First-principles data

r2SCAN predicts that PtCuZn [Imm2, No. 44] has a ⟨V_Bader⟩(Pt) of 18.3 Å3, a ⟨V_Bader⟩(Cu) of 11.2 Å3 and a ⟨V_Bader⟩(Zn) of 10.8 Å3.